WMoTe4 (Pmmn), sheet, 1 layer by HSE06@PBE => theoretical band gap 1.60 eV
NbReSi4 (C2/m, monoclinic) by DFT (PBE) => shortest distance between two atoms 2.631 Å
ScBiSb2Se3Te3 (Pm), sheet, 1 layer by vdW-DF-C09 (remark: doubtful) => ionization energy 5.59 eV
InN4Sc2Y (Pmm2, orthorhombic), C at the N position (site 1 of 4), under +2% of biaxial strain in the (001) plane (on the ordered crystal's own axes), 6.25% C by DFT (PBEsol) => lattice constant a 3.331 Å, lattice constant b 4.715 Å, lattice constant c 6.477 Å, mean distance from the doped site to its 6 nearest neighbours 2.348 Å, change in volume per atom 0.244 %
As2GaIn3P2 (Fmm2, orthorhombic) by DFT (PBEsol) => volume 25.3 Å³/atom
CaGa2Pb2Zr (Amm2, orthorhombic) by PET-MAD-S 1.6 (machine-learned potential) => volume 24.7 Å³/atom
pyrite-type SiP2 (Pa-3), (001) surface, 8.5 Å film by MS2 (remark: doubtful: it includes the strain energy of another functional's geometry) => surface energy 0.67 J/m2
2H-SnS2 (P-3m1), sheet, 1 layer by PBE+D3(BJ) => hole mass (harmonic mean over directions) 0.459 m_e
Ba2N2O12Si6Sr (P3, trigonal) by DFT (PBEsol) => energy of formation -2.78 eV/atom
1T-hafnium diselenide, ultrathin sheet, 3 layers by PBE+D3(BJ) => mean distance to the nearest neighbour 2.668 Å, height between the outermost atoms 15.34 Å, mean spacing of the layers 6.087 Å
AlN5Sc3Y (Cm, monoclinic), neutral Sc-site vacancy (site 1 of 3), 50-atom cell by r2SCAN+D3(BJ) (remark: doubtful: the moment doesn't fit the electron count, so bands are partly filled on this k-mesh) => net spin moment of the cell 2.02 μB, largest spin moment on one atom 0.594 μB
AlLi2O4V (Pmmn, orthorhombic), (1 0 0) facet, 10.1 Å film by hybrid DFT (HSE06) => net moment 0.25 μB/atom
InLa2O6Sc (P2_1/c, monoclinic), (0 1 0) facet, 11.7 Å film by B3LYP => electron affinity 2.20 eV
Al2NP (P3m1, trigonal), (11-20) facet, 7.0 Å film by DFT (PBE) => surface energy 0.36 J/m2
Al3GaO8Rb4 (P-4m2, tetragonal) by DFT (PBEsol) => volume 16.7 Å³/atom
δ′-niobium nitride, Bi at the Nb position, 1 in 18 by DFT (PBE) => density of states within about 0.4 eV of the Fermi level 0.248 states/eV per atom
MgZn3O4 (P3m1), N substituting for O (site 4 of 4), 1 in 16 by DFT (r2SCAN) => substitution energy 5.06 eV
Cd2CoNiSb8 (P-1, triclinic) by DFT (PBEsol) (remark: doubtful: it includes the strain energy of another functional's geometry) => energy of formation 0.00 eV/atom
Ge2N2O (Cc, monoclinic), (0 1 0) facet, 10.8 Å film by HSE06@PBE => theoretical band gap 3.25 eV
O6SrTe2 (Cmcm, orthorhombic) by r2SCAN+D4 => hole mass (harmonic mean over directions) 2.233 m_e
Ge3Pt2 (Pnma, orthorhombic), (1 0 0) facet, 8.2 Å film by DFT (PBEsol) => theoretical band gap 0.00 eV
GaIn2N3 (Cmc2_1, orthorhombic), (1 0 0) facet, 15.6 Å film by PBE0@PBE => electron affinity 4.43 eV
AlP2Sc (P3m1, trigonal), Si at the P position (next to 1 Al and 3 Sc), 5.56% Si by DFT (PBEsol) => lattice constant a 3.981 Å, lattice constant c 6.685 Å, mean distance from the doped site to its 4 nearest neighbours 2.567 Å, change in volume per atom 0.285 %
lanthanum aluminate (I4/mcm, tetragonal), neutral O-site vacancy (site 2 of 2), 40-atom cell, from the pure elements by SevenNet-0 (machine-learned potential) => defect formation energy 7.11 eV
Al4InSb5 (P1, triclinic), neutral Al-site vacancy (site 3 of 4), 30-atom cell, from the pure elements by DFT (r2SCAN) (remark: doubtful: it includes the strain energy of another functional's geometry) => defect formation energy 2.80 eV
AlInSb2 (R3m, rhombohedral), (11-20) facet, 11.2 Å film by DFT (PBEsol) => ionization energy 4.72 eV
As3Sn4 (R-3m, rhombohedral), (10-11) facet, 10.6 Å film by DFT (r2SCAN) => density of states within about 0.2 eV of the Fermi level 0.355 states/eV per atom
titanium disilicide, slab cut parallel to the (001) plane, about 7 Å thick, with V for the outermost Si by DFT (PBEsol) => work function 4.42 eV
Pt2S2SeTe (Pm, monoclinic) by PBE+rVV10L => density of states within about 0.4 eV of the Fermi level 0.248 states/eV per atom
Al8BaSr (C2/m, monoclinic), neutral Al-site vacancy (site 3 of 3), 30-atom cell, from the pure elements by DFT (r2SCAN) (remark: doubtful: it includes the strain energy of another functional's geometry) => defect formation energy 1.42 eV
cotunnite-type calcium hydride (Pnma, orthorhombic), (0 1 0) facet, 3.5 Å film by RPBE => electron affinity 1.55 eV
Li2Si (R-3m), (11-20) surface, 6.5 Å film by DFT (PBEsol) => surface energy 0.69 J/m2